Simulation summary

compound; space group; functional; remark; excess enthalpy over a mechanical mixture of I4/m Co4Pt5Ni4 and I4/m Co4Pd5Ni4 [meV atom⁻¹]
Co4Ni4Pd3Pt2; #8; optPBE-vdW; doubtful: it includes the strain energy of another functional's geometry; 6.609